ScFeZn (Imma) / DFT-r2SCAN / average net Bader charge per Sc atom 1.44 e / average net Bader charge per Fe atom -0.69 e / average net Bader charge per Zn atom -0.75 e
Sc$_4$Pt$_3$Al$_{16}$ (P4/mmm) / DFT-r2SCAN / formation enthalpy -0.7 eV/atom